DFT results

We ran r2SCAN-L on Ta substituting for Cr in L12 CrPt3 (space group Pm-3m) (1 in 8) (remark: doubtful) and found that its total spin moment m_s of the cell is 20.63 Bohr magnetons.

When TaNb2VN4 (space group P-6m2) is calculated with PBEsol+DMFT, the max. long-lived d moment (PM state) is 0.059 Bohr magnetons, the max. d-shell μ_inst is 1.682 Bohr magnetons and the effective mass enhancement is 1.127.

We ran r2SCAN+rVV10 on a Bi substitutional on Si (4-fold site) in Sr2Pd4ZnSi3 (space group P-4m2) (1 out of 12) and found that its substitution energy is 0.25 eV.

We ran DFT-r2SCAN on a Co substitutional on Mo (12-fold site) in Mo3B2 (space group P4/mbm) (1 out of 18) and found that its N(E) within ~0.4 eV of E_F is 0.492 states/eV per atom.

We ran DFT-PBEsol on a (111)-cut slab of Ti3Ga (ca. 9 Å thick, outermost gallium exchanged for zinc) and found that its N(E) within ~0.2 eV of E_F is 1.192 states/eV per atom, its DOS spin polarization near E_F is 1.97 % and its highest spin moment of any atom is 0.160 Bohr magnetons.

When a neutral B interstitial in LaHfP2 (space group R-3m) (28-atom cell, from the pure elements) is calculated with DFT-PBEsol, the E_f is 1.56 eV.

We ran DFT (LDA) on HfInSe2 (11-20) (space group R3m) (t_film = 7.2 Å) and found that its N(E) within ~0.2 eV of E_F is 0.483 states/eV per atom.

We ran DFT-r2SCAN on IrRh2Zn (space group I4/mmm) and found that its atomic volume is 13.8 Å^3/atom.

When Mg4ZnHg3F8 (space group R-3m) is calculated with PET-MAD-S 1.6 (machine-learned potential), the enthalpy of formation is -2.70 eV/atom.

When a Hf substitutional on Ti in ZrTiGe (space group I4/mmm) (1 out of 10) is calculated with MACE-MPA-0 (machine-learned potential), the substitution energy is 0.35 eV.

When CoNi5 (110) (space group P4/mmm) (t_film = 6.9 Å) is calculated with DFT-r2SCAN, the work function φ is 4.86 eV.

We ran HISS on Se substituting for P in KMoPO5Cl (space group P4/nmm) (1 in 4) and found that its computed E_gap (HOMO-LUMO) is 3.503 eV and its total spin moment m_s of the cell is 3 Bohr magnetons.

When a (110)-cut slab of ThSe (ca. 10 Å thick, outermost thorium exchanged for lanthanum) is calculated with DFT-PBEsol, the computed band-gap energy is 0.00 eV.

When MgScHfFe (space group P4mm) is calculated with DFT-r2SCAN, the enthalpy of formation is 0.01 eV/atom.

We ran HSE06+D3(BJ) on the neutral N vacancy in ThNAt (space group P4/nmm) (24-atom simulation cell) and found that its computed widest DOS gap near the Fermi level E_F is 1.501 eV, its computed E_gap (HOMO-LUMO) is 0.439 eV, its total spin moment m_s of the cell is 1 Bohr magnetons and its highest spin moment of any atom is 0.058 Bohr magnetons.

We ran MACE-MPA-0 (machine-learned potential) on HfTi2ZrO (space group P4/mmm) and found that its atomic volume is 16.2 Å^3/atom.